[DFT-LDA] orthorhombic NbMoSn2S8 in Pmm2, No. 25, biaxial ε∥ = +1.5%, (010) plane: density of states within about 0.4 eV of the Fermi level = 0.460 states/eV per atom